* Al<sub>2</sub>SiSe (I-42d): DFT-r2SCAN in-plane electron effective mass m*<sub>ab</sub> 0.46 m_e, electron effective mass m<sub>e</sub>* along the c direction 0.39 m_e